First-principles data

| Formula | System | Theory | Remark | Result |
|---|---|---|---|---|
| additional Cl atom in a-Ru70Ta30 | in one cell, at the highest saddle of the easiest endless path, with nearby atoms Ru 2.27, Ru 2.28, Ru 2.31, Ta 2.46, Ru 2.60, Ru 2.69, Ta 2.93 Å away | r²SCAN | a learned potential made the glass | AIM charge of Cl -0.67 e; Cl partial volume (approx.) 15.8 Å³; largest single-atom displacement in the host matrix (species: Ta) 0.94 Å |
| pristine TiN (100) facet | Cl atom (in BCl2; bonded to B, and to Ti of the surface; one of 2 alike) of the adsorbed product of the step BCl3 → BCl2* + Cl*, coverage 0.86 per nm² | r2SCAN on r2SCAN+rVV10 geometries | the product may have lower forms | Cl Bader charge (ground state) -0.71 e; QTAIM charge of Cl in the presence of the core hole, including the hole's charge -0.06 e; ΔN_Bader of the adsorbate (core-hole state minus ground state, overestimates charge transfer) 0.61 |
| O-covered W(110) (0.50 ML, threefold sites, 2×1) | Cl atom (in Cl3Hf; bonded to Hf, and to W of the surface) of reacted HfCl4 (split into Cl3Hf (on O and W) and Cl (on W)), coverage 0.88 per nm² | r2SCAN on r2SCAN+rVV10 geometries | other products may be lower | Cl Bader charge (ground state) -0.61 e; QTAIM charge of Cl in the presence of the core hole, including the hole's charge -0.02 e; ΔN_Bader of the adsorbate (core-hole state minus ground state, overestimates charge transfer) 0.50 |
| clean (111) surface of copper | Cl atom (in AlCl2; bonded to Al) of the adsorbed product of the step AlCl3 → AlCl2* + Cl*, coverage 1.14 per nm² | r2SCAN on r2SCAN+rVV10 geometries | the product may have lower forms | Cl Bader charge (ground state) -0.80 e; QTAIM charge of Cl in the presence of the core hole, including the hole's charge -0.05 e; ΔN_Bader of the adsorbate (core-hole state minus ground state, overestimates charge transfer) 0.70 |